Task: estimate the PW91 result for the (112̄0) facet of delta-WN (8.5 Å thick film) (remark: doubtful: it includes the strain energy of another functional's geometry).
Answer: surface energy 1.78 J/m2

Task: estimate the PET-MAD-S 1.6 (machine-learned potential) result for Ba₃SrSi₄N₈ in Cm.
Answer: formation energy -1.40 eV/atom

Q: What does PBE give for a neutral Te antisite on the Bi site in a sheet of GeBi₂Te₄ (28-atom host supercell) (remark: doubtful: the moment doesn't fit the electron count, so bands are partly filled on this k-mesh)?
A: The net spin moment of the cell is 0.556 μB and the largest spin moment on one atom is 0.145 μB.

Task: estimate the PBEsol result for P substituting for S (next to 1 Nb and 2 W) in a sheet of NbWS4 (12.5% P).
Answer: density of states within about 0.4 eV of the Fermi level 0.543 states/eV per atom

Task: estimate the MACE-MPA-0 (machine-learned potential) result for WFe2Al in Fm-3m (remark: not the ground state).
Answer: volume 12.4 Å³/atom

Task: estimate the rVV10 result for a (11-20) film of TiO (t ≈ 8 Å, outermost Ti atoms replaced with Si).
Answer: computed smallest direct gap 0.396 eV

Q: What does PBE give for Hg₄Zn₄Se₃STe₄ in Pm?
A: The formation energy is -0.33 eV/atom.

Q: What does PBEsol give for the (101̄0) facet of HfTa₂C₃ in P3̄m1 (5.5 Å thick film)?
A: The surface energy is 4.12 J/m2.

Task: estimate the PBEsol result for the (100) facet of W₃GeSi₅ in Fmm2 (6.8 Å thick film).
Answer: surface energy 2.41 J/m2

Task: estimate the PBEsol result for the (112̄0) facet of GaAlNAs in R3m (3.6 Å thick film).
Answer: ionization potential 5.64 eV

Q: What does PBEsol give for the (100) facet of ZrO₂ in C2/m (6.3 Å thick film)?
A: The surface energy is 0.66 J/m2.
As measured, ZrO2 (monoclinic, P21/c) has a mean surface energy of 3.4 J/m² (surface enthalpy, anhydrous surface, averaged over facets, calorimetry on nanoparticles).

Q: What does PBE give for a (110) film of RuNiSi₂ (t ≈ 8 Å, outermost Ru atoms replaced with Ir)?
A: The work function is 4.87 eV.